When monoclinic Ba₈FeNb₇O₂₈ in Cm, monoclinic is calculated with HSE06 hybrid DFT, the calculated VBM–CBM gap is 2.9 eV.

We ran GW (G0W0 from r²SCAN) on zinc-blende GaP in F-43m (start: r²SCAN) and found that its calculated VBM–CBM gap is 2.4 eV. Experiment gives it a band gap of 2.35 eV (zincblende, 0 K).